DFT results

crystal	space group	case	theory	remark	result
gas-phase ion-pair formation e⁻ + GaH2(NMe2) → GaH2⁺ + NMe2⁻ + e⁻	-	-	PBE0-D3(BJ)//ωB97X-D3(BJ)	not checked against measurements	thermochemical onset at 0 K 9.94 eV
gaseous AlFBr2	-	name: dibromofluoroaluminium	ωB97M-V without VV10//ωB97X-D3(BJ)	not checked against measurements	mean electronic polarisability at zero frequency 9.56 Å^3
the gas-phase dissociative electron attachment e⁻ + CBr → C + Br⁻	-	-	r²SCAN-D4//ωB97X-D3(BJ)	not checked against measurements	thermochemical onset at 0 K 0.26 eV
bare Ru(0001)	-	bis(2,4-dimethylpentadienyl)ruthenium adsorbed on a full inhibitor layer of bis(dimethylamino)dimethylsilane (bound by SiMe2(NMe2)2 → SiC6H17N2* + ½ H2; 1.9 per nm²), 1.57 nm² cell	optB88-vdW//r²SCAN+rVV10	not checked against measurements	E_ads of the molecule (negative = bound) -0.94 eV
zinc-blende SiGe	-	defect pair of a Si vacancy defect and interstitial H (Vac_Si–H_i), an ordered alloy, charge -1, spin 1, about C3v symmetry, nucleus: Ge with 4 Si at 2.40 to 2.42 Å, 4.09 Å from the atom with the most spin, mean of 6 alike	HSE	the isotropic part lacks core polarization	⁷³Ge principal hyperfine coupling constant of smallest magnitude -3.78 MHz; ⁷³Ge principal hyperfine coupling constant of intermediate magnitude -3.90 MHz; principal component of A(⁷³Ge) with the largest absolute value -6.70 MHz
α-cristobalite SiO2(101) with 4.9 single silanols per nm²	-	band of the scissor of SiH2 bonded to two O (one mode per cell) at the reacting site after the step O-SiH2I* + H2O → O-SiH2(OH)* + HI (earlier: SiH2I2 binds at O-H and loses I as HI), 1.6 nm² cell	rev-vdW-DF2	not checked against measurements; the product may have lower forms	per-cell infrared absorption intensity for light polarized normal to the surface 84 km/mol
amorphous In-Ga-Zn-O (In:Ga:Zn = 2:1:1)	-	In atom (neighbours O at 2.07, 2.09, 2.20, 2.23, 2.26 and 2.30 Å; nearest metal In at 3.17 Å; 2.73 Å from the defect) at interstitial H (charge 0; as H on metal; nearest metals Zn at 1.7 Å, In at 2.5 Å, Ga at 2.6 Å, In at 2.7 Å and In at 2.7 Å)	r²SCAN	a learned potential made the glass; this method's Ga and In couplings were 30 to 70% too small in two measured radicals; the isotropic part lacks core polarization; this form is never the stable one in HSE06	a_iso(¹¹⁵In) -44.6 MHz; principal value of A(¹¹⁵In) with the smallest magnitude -43.5 MHz; middle eigenvalue of the In-115 hyperfine matrix (ordered by magnitude) -44.8 MHz; largest-magnitude eigenvalue of the In-115 hyperfine matrix -45.5 MHz
clean TiN(100) versus NH2/NH-terminated amorphous Si3N4 (4.3 and 4.3 nm⁻², respectively)	-	initial uptake of RuO4 after the inhibitor butanethiol (100 Pa; a full layer wherever it stays), at 10 Pa precursor	transition-state theory on rev-vdW-DF2//r²SCAN+rVV10 (no better than guessing on published processes)	this method missed its lab check on sticking probabilities; first steps on ideal surfaces, not a film's selectivity; one patch of a glass that a learned potential made; the limits are for a further step that takes 1 s or no time; the slab has a lower form; this approach missed its lab check on selectivity; uptake on TiN(100) is rough	lower-bound estimate of the decadic logarithm of the uptake-rate ratio of TiN(100) to Si3N4 at 350 °C -3.4; upper limit of the common logarithm of the ratio of the uptake rate on the (100) surface of TiN to that on Si3N4 at 350 °C -1.1
B-doped wurtzite AlN with B on 16.7% of cation sites	-	zero stress, one Al40B8N48 SQS supercell, coherent switching path through the planar layered-hexagonal structure	GGA-PBEsol	the same calculation in r2SCAN+rVV10 missed its lab check; real films switch at far lower fields	E_c (intrinsic, max. path slope, forward) 31.8 MV/cm; homogeneous-switching coercive field from the path's steepest slope, backward 29.7 MV/cm
bare NiAl (110) substrate	-	C atom (in CH3Cl2Si; bonded to 3 H and Si) of reacted SiMeCl3 (split into CH3Cl2Si (on Ni) and Cl (on Al and Ni)), coverage = 1.08/nm2	r²SCAN ΔSCF on r²SCAN+rVV10 geometries	its lab check passed, but had no case like this; other products may be lower	BE(C 1s) relative to the Fermi edge with single-line experimental calibration 283.99 eV
gas-phase dissociative electron attachment e⁻ + AlMeF2 → AlF2⁻ + CH3	-	-	ωB97M-V//ωB97X-D3(BJ)	not checked against measurements	thermochemical onset at 0 K 1.65 eV
bare, unpassivated (0001) surface of the α polymorph of Al2O3	-	surface Al atom (bonded to 3 O, and to N of the adsorbate; 0.4 Å above the adsorbate-free surface's top heavy atom) beside intact adsorbed SiH3(NiPr2), coverage = 0.73/nm2	r²SCAN ΔSCF on r²SCAN+rVV10 geometries	its lab check passed, but had no case like this; at best metastable, as a reacted form is lower	Al 2p3/2 chemical shift referenced to the substrate's own Al 2p3/2 line -0.44 eV; initial-state part of BE(Al 2p3/2) − BE(substrate Al 2p3/2) -0.63 eV; Al 2p3/2 XPS shift due to final-state effects, measured from the substrate's own peak 0.19 eV
Si-O bond-breaking step in wet etching of SiO2 (modeled by the Si(OH)3-OSiF3 cluster) by liquid water	-	associative route in pure H₂O, 3 explicit waters in addition to the reactants	ωB97M-V/SMD//B3LYP-D4	this method missed its lab check	gas-phase electronic energy term in the Gibbs free energy barrier ΔG‡ at 25 °C 17.5 kJ/mol; implicit-solvent correction to the activation free energy at 25 °C -5.3 kJ/mol; ZPE contribution to ΔG‡ at 25 °C 9.9 kJ/mol; thermal enthalpy term ΔH‡_therm of the Gibbs energy of activation at 25 °C -4.7 kJ/mol; -TΔS term in the Gibbs free energy barrier at 25 °C 56.1 kJ/mol
the aqueous oxidation of the Si-Ge bond of Si(GeH3)(OH)2-GeH3 (a cluster model of SiGe) by H2SO5	-	3 further explicit waters, etchant at 1 mol/L, its parts already together, one-step oxidation	ωB97M-V/SMD//B3LYP-D4	this method missed its lab check; the change with temperature is unreliable; a structure keeps a stray imaginary mode; ωB97M-V's barriers for Ge and SiGe are far above those from measured etch rates	ΔG‡ at 80 °C (maximum rise in G from the reactants or any prior minimum) 108.3 kJ/mol; lg(k/s⁻¹) per bond from Eyring theory at 80 °C and c(preassociated etchant) = 1 mol/L -3.2; ΔG‡ at 130 °C (maximum rise in G from the reactants or any prior minimum) 118.1 kJ/mol; lg(k/s⁻¹) per bond from Eyring theory at 130 °C and c(preassociated etchant) = 1 mol/L -2.4
low-density amorphous InGaZnO4 (4.75 g/cm³)	-	In atom (bonded to 5 O at 2.07 to 2.22 Å), quenched, defect-free, sample ID 3	LAK on r²SCAN geometries	such values missed their lab check, which had only other elements; a learned potential made the glass	¹¹⁵In NQCC (C_Q) -202 MHz
solid Hf(C8H11)2Cl2 (C8H11 has SMILES Cc1c[c-](C)cc1C)	-	hypothetical molecular crystal built by substitution into the Zr analogue's structure, C2/c, 2 f.u. per primitive cell	r²SCAN+rVV10//rev-vdW-DF2	the same calculation in rev-vdW-DF2 missed its lab check on differences between like compounds	static-lattice sublimation energy 140.5 kJ/mol; sublimation enthalpy at 298 K, estimated as the static lattice energy magnitude minus 2RT 135.5 kJ/mol
Al(CH3)2BrCl* → Al(CH3)2Cl* + Br* on the Al-terminated Al3Ta(110) surface	-	-	harmonic transition-state theory on r²SCAN+rVV10//rev-vdW-DF2	the same calculation in rev-vdW-DF2 missed its lab check on barriers	200 °C forward rate constant, log10(k/s⁻¹) 6.1; 300 °C forward rate constant, log10(k/s⁻¹) 7.3; 400 °C forward rate constant, log10(k/s⁻¹) 8.1; base-10 logarithm of the per-site reverse rate constant in s⁻¹ at 300 °C and unit coverages 4.2
(010)-oriented β-Ga2O3 with a hydroxylated surface, 5.8 terminal and 5.8 bridge-bonded OH per nm²	-	reaction (O)2GaEt* + H2O → (O)2Ga(OH)* + C2H6 (co-reactant's ligand exchange; following O-H* + GaEt3 → O-GaEt2* + C2H6 and then O-H* + O-GaEt2* → (O)2GaEt* + C2H6; the grafted Ga is bonded to two O and two OH of the surface), 1.37 nm² surface cell	transition-state theory on ωB97M-V//r²SCAN+rVV10	r2SCAN+rVV10 missed its lab check on barriers; a higher saddle may lie on the way; the barrier may be largely the molecule's release from another site	log10 k (s⁻¹) for barrier crossing from the adsorbed state, 400 °C 2.3
gas-phase reaction V(vinyl)4 → V(vinyl)3 + vinyl	-	-	a collision-limit estimate on r²SCAN-D4//PBE0-D3(BJ)	not checked against measurements	common logarithm of an upper bound on the high-pressure-limit rate constant in s⁻¹ at 200 °C -4.6; common logarithm of an upper bound on the high-pressure-limit rate constant in s⁻¹ at 300 °C -0.5; common logarithm of an upper bound on the high-pressure-limit rate constant in s⁻¹ at 400 °C 2.4
Al(C2H5)3F* → Al(C2H5)2F* + C2H5* on Al-terminated γ-TiAl(110)	-	-	optB88-vdW//rev-vdW-DF2	the same calculation in rev-vdW-DF2 missed its lab check	E_TS − E_IS, with the adsorbed reactant as initial state 0.69 eV
silicon (Si)	-	defect pair of a Ge substitutional and a Zn substitutional (Ge_Si–Zn_Si), charge 0, spin 1, about Cs symmetry, nucleus: Si with 1 Zn at 2.33 Å and 3 Si at 2.34 Å, 3.98 Å from the atom with the most spin	PBEsol on HSE06 geometries	the ground state is unsure; rough, as it's sensitive to the k-mesh; the isotropic part lacks core polarization	isotropic hyperfine interaction with the ²⁹Si nucleus 5.32 MHz; axial spin-dipolar term b of the ²⁹Si A-tensor (A∥ = a_iso + 2b) 0.68 MHz
monoclinic hafnia	-	Fe atom occupying a Hf lattice site (Fe_Hf), charge 0, spin 2, about C1 symmetry, nucleus: O with 1 Fe at 2.03 Å and 3 Hf at 2.18 to 2.30 Å, 2.03 Å from the atom with the most spin	HSE	the ground state is unsure	¹⁷O principal hyperfine coupling constant (smallest in magnitude) 0.46 MHz; oxygen-17 hyperfine interaction tensor eigenvalue with the middle absolute value -4.84 MHz; oxygen-17 hyperfine interaction tensor eigenvalue farthest from zero -6.14 MHz; core-polarization contribution to the ¹⁷O isotropic hyperfine coupling constant -1.23 MHz
Ga2 Mg1	No. 55	r²SCAN geometry, c < a < b setting	r²SCAN	-	ρ₀λ product along a (constant mean free path approximation) 19.4 ×10⁻¹⁶ Ω m²; (ρ₀λ)_b, constant mean free path 32.1 ×10⁻¹⁶ Ω m²; ρ₀λ product along c (constant mean free path approximation) 12.0 ×10⁻¹⁶ Ω m²; product of bulk resistivity and electron mean free path ρ_0λ (constant λ, conductivity averaged over directions) 18.1 ×10⁻¹⁶ Ω m²
gaseous Pd(CO)	-	name: carbonylpalladium	binary-encounter-Bethe (BEB) theory on Hartree-Fock orbitals with an ωB97M-V threshold	not checked against measurements; Hartree-Fock's electronic state may differ from DFT's	total electron impact ionisation cross-section at 10 eV 0.181 Å²; total electron impact ionisation cross-section at 12 eV 0.757 Å²; total electron impact ionisation cross-section at 15 eV 1.82 Å²; total electron impact ionisation cross-section at 20 eV 3.45 Å²; total electron impact ionisation cross-section at 30 eV 5.94 Å²; total electron impact ionisation cross-section at 50 eV 8.10 Å²